Simulation summary

rutile TiO2–ZrO2 with (001) superlattice ordering, 2 and 1 cation planes in turn, stress-free, space group Cmcm, the ideal rutile cell's axes a ≤ b by LDA (remark: the same calculation in r2SCAN+rVV10 missed its lab check; the rutile cell can't hold a distortion that may lower it; undoped rutile TiO2 comes out much too soft) -> frequency of the soft mode polarized along a 52 cm^-1, b-axis soft-mode frequency 52 cm^-1, frequency of the c-polarised soft phonon 199 cm^-1, fractional soft-mode contribution to ε_ion along a 0.30, soft-mode fraction of the ionic dielectric constant along b 0.30, Δε_soft/ε_ion along c 0.96
perovskite modification of SrSnO3, (001)-oriented film under -3% biaxial strain, space group I4/mcm, pseudocubic setting with a ≤ b by r2SCAN+rVV10 (remark: this method missed its lab check; r2SCAN+rVV10 missed a lab check of how strain shifts anatase's soft mode) -> frequency of the soft mode polarized along a 147 cm^-1, b-axis soft-mode frequency 147 cm^-1, frequency of the c-polarised soft phonon 264 cm^-1, fractional soft-mode contribution to ε_ion along a 0.40, soft-mode fraction of the ionic dielectric constant along b 0.40, Δε_soft/ε_ion along c 0.84
perovskite BaTiO3 with 1 Ti for Ba and 1 Ba vacancy in 8 formula units, lowest arrangement found, stress-free, space group Pm, pseudocubic axes a ≤ b ≤ c by PBEsol (remark: the same calculation in r2SCAN+rVV10 missed its lab check; the cell is polar, so this may be a frozen ferroelectric's response) -> frequency of the soft mode polarized along a 47 cm^-1, b-axis soft-mode frequency 188 cm^-1, frequency of the c-polarised soft phonon 159 cm^-1, fractional soft-mode contribution to ε_ion along a 0.30, soft-mode fraction of the ionic dielectric constant along b 0.22, Δε_soft/ε_ion along c 0.19
perovskite modification of SrTiO3, (111) film clamped to the lattice of SrVO3, space group P-1, pseudocubic axes a ≤ b ≤ c by r2SCAN+rVV10 (remark: this method missed its lab check; r2SCAN+rVV10 missed a lab check of how strain shifts anatase's soft mode; omits the quantum motion that keeps real SrTiO3 non-polar) -> frequency of the soft mode polarized along a 77 cm^-1, b-axis soft-mode frequency 77 cm^-1, frequency of the c-polarised soft phonon 77 cm^-1, fractional soft-mode contribution to ε_ion along a 0.64, soft-mode fraction of the ionic dielectric constant along b 0.61, Δε_soft/ε_ion along c 0.30